Calculated properties

We ran PBEsol on the (11-20) surface of Mg2CdHgTe4 (P3m1) (4.6 Å film) and found that its electron affinity is 3.33 eV.
We ran PBEsol on the HgCu2SiSe2Te2(110) surface (Fmm2) (film thickness 11.8 Å) and found that its electron affinity is 4.96 eV.
When a 2D slab of Mo5S7SeTe2 (Cm) (2-layer) is calculated with SOGGA (remark: doubtful), the electron affinity is 4.15 eV.
We ran r²SCAN+D3(BJ)-ATM on a sheet of BiSb2GaTe6 (Cm) (3 layers) (remark: doubtful) and found that its electron affinity is 4.41 eV.
When the InSc2Y3N6(100) surface (C2/m) (film thickness 10.0 Å) is calculated with LDA, the electron affinity is 2.79 eV.
We ran vdW-DF3-opt1 on the MgSeO4(100) surface (I-4) (film thickness 10.8 Å) and found that its electron affinity is 5.17 eV.
When the Zn3Cd2Se5(100) surface (I-4m2) (film thickness 4.1 Å) is calculated with r2SCAN, the electron affinity is 3.45 eV.
When the (110) surface of Ga2PSb (I-42d) (8.2 Å film) is calculated with HISS, the electron affinity is 3.82 eV.
We ran LDA on the Zn2Cd3S2Te3(100) surface (Imm2) (film thickness 4.3 Å) and found that its electron affinity is 4.05 eV.
When the Ga3InN2As2(010) surface (Cm) (film thickness 9.0 Å) is calculated with r2SCAN, the electron affinity is 4.44 eV.
We ran PBEsol on the Au2RbAsS4(010) surface (I222) (film thickness 11.8 Å) and found that its electron affinity is 4.09 eV.
When the (010) surface of CsPbAs (R3m) (10.9 Å film) is calculated with r2SCAN, the electron affinity is 2.37 eV.
We ran r2SCAN on the hexagonal LaBr3(0001) surface (P63/m) (film thickness 6.7 Å) and found that its electron affinity is 3.71 eV.
When a 2D slab of Sn2GeSe6 (C2/m) (1-layer slab) is calculated with rev-vdW-DF2, the electron affinity is 5.67 eV.
We ran r2SCAN on a (001)-oriented surface of tolovkite (IrSbS) (film thickness 12.1 Å) and found that its electron affinity is 4.51 eV.
When the BiTlLiCs(11-20) surface (R3m) (film thickness 7.3 Å) is calculated with HSE06, the electron affinity is 2.50 eV.
We ran r²SCAN+D4 on the (11-20) surface of Cd2ZnSSe2 (P3m1) (10.3 Å film) and found that its electron affinity is 4.08 eV.
We ran HSEsol on the InScFr2Cl6(110) surface (Fm-3m) (film thickness 15.4 Å) and found that its electron affinity is 2.52 eV.
We ran HSE06 on the (11-20) surface of Ba2NH (P-3m1) (7.7 Å film) and found that its electron affinity is 0.88 eV.
We ran HSE06 on the PbLi2O3(010) surface (C2/c) (film thickness 13.9 Å) and found that its electron affinity is 3.72 eV.
We ran SCAN+rVV10 on the MgKSbCl6(11-20) surface (P312) (film thickness 10.0 Å) and found that its electron affinity is 3.66 eV.
When the Ca3STe2(11-20) surface (P-3m1) (film thickness 4.3 Å) is calculated with r2SCAN, the electron affinity is 2.13 eV.
When the (001) surface of Ag2TlAsS4 (I222) (12.1 Å film) is calculated with WC, the electron affinity is 4.20 eV.
When a neutral Cl vacancy in a sheet of CaO4Cl2 (28-atom cell) is calculated with optB88-vdW (remark: doubtful), the electron affinity is 3.79 eV.
We ran HISS on a (001) film of CaMgS2 (about 8 Å thick (on the ordered crystal's own axes), with Mn for the outermost Mg) and found that its electron affinity is 1.77 eV.
When the scheelite-type RbO4I(001) surface (film thickness 12.9 Å) is calculated with TM, the electron affinity is 4.53 eV.
When the PbCa4Te5(110) surface (I4/mmm) (film thickness 9.5 Å) is calculated with HISS, the electron affinity is 3.05 eV.
When the Si2GeSn(110) surface (Fmm2) (hydrogen-terminated film, 13.0 Å thick) is calculated with r²SCAN+rVV10, the electron affinity is 3.87 eV.
We ran HSE06 on the (11-20) surface of Pb2CdSnSe4 (R3m) (6.3 Å film) and found that its electron affinity is 4.23 eV.
We ran PBEsol on the (010) surface of BaNiF4 (Cmc21) (21.6 Å film) and found that its electron affinity is 5.10 eV.
When a 2D slab of Sn3S4Se2 (C2/m) (1-layer slab) is calculated with rev-vdW-DF2, the electron affinity is 5.44 eV.
We ran LDA on the (001) surface of ZnO (Pnma) (13.0 Å film) and found that its electron affinity is 4.82 eV. Measurements on ZnO (P63mc) find an electron affinity of 4.3 eV (quoted as conduction band energy).